First-principles data

With r2SCAN+rVV10, we obtain for monoclinic Cu2HgSiTe3Se [Cm, No. 8] an rms displacement of Si along the a axis at 298 K of 0.100 Å, an RMS atomic displacement (Si, b axis, 298 K) of 0.099 Å, a u_rms,∥c(Si, 298 K) of 0.097 Å, an rms displacement of Te along the a axis at 298 K of 0.109 Å, an RMS atomic displacement (Te, b axis, 298 K) of 0.105 Å and a u_rms,∥c(Te, 298 K) of 0.111 Å. Calculations on orthorhombic RbK2U2S7 [Cmcm, No. 63] with r2SCAN+rVV10 yield a U–S nearest-neighbor distance of 2.43 Å, a K–S nearest-neighbor distance of 3.14 Å and a Rb–S nearest-neighbor distance of 3.61 Å. With r2SCAN+U, we obtain for orthorhombic EuRhIn2 [Cmcm, No. 63] a Curie point temperature of 29 K, a mean-field estimate of the ordering temperature of 35 K, a Θ_CW of 35 K and a spin-wave bandwidth of 4.8 meV. Calculations on La on Ba's site in LiBa2ReN4 [P21/m] (site 2e at 0.76 0.25 0.95, in the growth that favours it most) with r2SCAN with HSE06 band edges (remark: further charges may be stable) yield a formation energy (charge 0, Fermi level at VBM) of 0.52 eV. Calculations on Mn on Mg's site in La2MgZnTe5 [Cmc21] (in the growth that favours it most) with r2SCAN+rVV10 with HSE06 band edges yield an E_form (E_F at midgap) of 0.06 eV. Calculations on triclinic C19H16ClNO [P-1, No. 2] with r2SCAN+rVV10 shifted to the HSE06 gap yield a constringence of 5.7. Calculations on hexagonal Co3GaGe2 [P6/mmm, No. 191] with r2SCAN+SOC yield a magnetocrystalline anisotropy energy per unit volume of 0.79 MJ/m³ and an anisotropy energy E_ani of 0.14 meV per magnetic atom. With r²SCAN, we obtain for RhPtAl2 [P4/mmm] a V_zz(Pt) of -10.1 ×10²¹ V/m², a Pt-site field-gradient asymmetry parameter of 0.00 and a V_zz(Rh) of -0.54 ×10²¹ V/m². With r2SCAN+SOC, we obtain for YMg14Mn [P-6m2] a magnetocrystalline anisotropy energy per unit volume of 0.0032 MJ/m³ and an anisotropy energy E_ani of 0.0074 meV per magnetic atom. Calculations on 193Ir Mössbauer spectroscopy of tetragonal La2IrSn8 [P4/mmm, No. 123] with r²SCAN yield a ΔE_Q(Ir) of 0.75 mm/s, a V_zz(Ir) of 4.84 ×10²¹ V/m² and an Ir-site field-gradient asymmetry parameter of 0.00. With HSE06+SOC, we obtain for holes in trigonal Sr2CaTe3 [P-3m1, No. 164] a peak τ-scaled power factor σS²/τ at 300 K of 5.2 ×10¹⁰ W/(m K² s), a peak τ-scaled power factor σS²/τ at 600 K of 14 ×10¹⁰ W/(m K² s) and a peak τ-scaled power factor σS²/τ at 900 K of 23 ×10¹⁰ W/(m K² s). Calculations on 197Au Mössbauer spectroscopy of rhombohedral AuSn2P [R3m, No. 160] with r²SCAN yield a ΔE_Q(Au) of -1.02 mm/s, a V_zz(Au) of -9.58 ×10²¹ V/m² and an Au-site field-gradient asymmetry parameter of 0.00.